DFT results

Q: What does DFT-r2SCAN give for AlB₅N₆ (space group P6̄2m, hexagonal) (+1.5% strain applied along the [11̄00] axis)?
A: The hole mass (harmonic mean over directions) is 1.068 m_e.

Q: What does PBE+D3(BJ) give for InGa₇Se₈ (space group P3m1, trigonal)?
A: The hole mass (harmonic mean over directions) is 0.191 m_e.

Q: What does DFT-r2SCAN give for La2TiFeO6 (space group Amm2)?
A: The hole mass (harmonic mean over directions) is 4.102 m_e and the largest spin moment on one atom is 3.590 μB.

Q: What does DFT-r2SCAN give for cubic perovskite YAlO3 (space group Pm-3m)?
A: The hole mass (harmonic mean over directions) is 0.756 m_e, the shear modulus (Hill average) is 154.5 GPa, the Young's modulus (Hill average) is 376.1 GPa, the elastic constant C11 is 409.0 GPa and the elastic constant C12 is 128.1 GPa.

Q: What does DFT-PBEsol give for CsGeI3 (space group P4/mbm)?
A: The hole mass (harmonic mean over directions) is 0.035 m_e.

Task: estimate the DFT-PBE result for Sr₂HfTiO₆ (space group Pmm2, orthorhombic) (-1.5% equibiaxial strain in (001)) (remark: doubtful).
Answer: hole mass (harmonic mean over directions) 1.275 m_e

Task: estimate the GLLB-SC result for LiZnNbO₄ (space group P4₁22, tetragonal).
Answer: hole mass (harmonic mean over directions) 2.686 m_e

Q: What does PBE+D3(BJ) give for W₂Mo₂S₇Se (space group Pm, monoclinic) (-3% strain along [010], no Poisson relaxation)?
A: The hole mass (harmonic mean over directions) is 0.769 m_e, the energy relative to the unstrained cell is 13.08 meV/atom and the uniaxial stress, positive in tension is -8.005 GPa.

Q: What does DFT-PBEsol give for Ge5Si7 (space group Cm) (remark: doubtful: the gap is so narrow that the bands may be inverted)?
A: The hole mass (harmonic mean over directions) is 0.163 m_e.

Q: What does DFT-r2SCAN give for HfGeSi₂O₈ (space group C2/m, monoclinic)?
A: The hole mass (harmonic mean over directions) is 1.481 m_e.

Q: What does revPBE give for half-Heusler ScPtSb (space group F-43m)?
A: The hole mass (harmonic mean over directions) is 0.244 m_e.

Experiment gives unstrained CuI (γ, F-43m) a hole mass of 1.4 m_e.
Q: What does r²SCAN+D3(BJ) give for CuI (space group P3m1, trigonal) (-1% equibiaxial strain in (0001))?
A: The hole mass (harmonic mean over directions) is 0.703 m_e, the energy relative to the unstrained cell is 1.725 meV/atom and the mean in-plane stress, positive in tension is -0.928 GPa.